DFT results

WC run on WSSe, two-dimensional (2D) nanosheet, +4% uniaxial strain along a shortest lattice vector finished: reciprocal of the direction-averaged inverse hole effective mass = 2.032 m0
PBE run on trigonal ordered Sc0.25In0.25Al0.5N (P3m1) finished: reciprocal of the direction-averaged inverse hole effective mass = 0.841 m0
PBEsol run on monoclinic NaCrO2 (sodium chromium oxide) (C2/m), -4.5% biaxial strain in the (001) plane, other dimensions held finished: reciprocal of the direction-averaged inverse hole effective mass = 2.081 m0, maximum spin magnetic moment on a single atom = 2.564 Bohr magnetons, strain energy = 48.18 meV atom⁻¹, mean biaxial stress (tension positive) = -18.24 GPa
PW91 run on TiSiO4 (Pmma) (remark: doubtful) finished: reciprocal of the direction-averaged inverse hole effective mass = 1.345 m0
PBE run on 2H-CuScO2 (P63/mmc), -1% biaxial strain in the (0001) plane (remark: doubtful) finished: reciprocal of the direction-averaged inverse hole effective mass = 1.960 m0
r2SCAN+rVV10 run on trigonal ordered Ga0.625Al0.375Se (P3m1), -2% biaxial strain in the (0001) plane finished: reciprocal of the direction-averaged inverse hole effective mass = 0.449 m0
r2SCAN run on tetragonal ScTaO4 (scandium orthotantalate) (I-4m2), -1.5% uniaxial strain along [100] finished: reciprocal of the direction-averaged inverse hole effective mass = 1.866 m0, strain energy = 3.126 meV atom⁻¹, uniaxial stress (tension positive) = -4.889 GPa
LDA run on rhombohedral ordered Mg0.5Zn0.5SiO3 (R3) (remark: doubtful) finished: reciprocal of the direction-averaged inverse hole effective mass = 2.207 m0
PBEsol run on rhombohedral TiSiC2 (R3m) finished: reciprocal of the direction-averaged inverse hole effective mass = 1.373 m0
PBEsol run on triclinic La3SiI5 (P-1) (remark: doubtful) finished: reciprocal of the direction-averaged inverse hole effective mass = 0.831 m0
PBE run on orthorhombic ordered Sn0.75Si0.25O2 (Cmmm), at 15 GPa finished: reciprocal of the direction-averaged inverse hole effective mass = 1.485 m0
LDA run on 3C-carborundum, +1.2% uniaxial strain along [001] finished: reciprocal of the direction-averaged inverse hole effective mass = 0.535 m0; vs measured: unstrained SiC (3C, F-43m): hole mass 0.45 m_e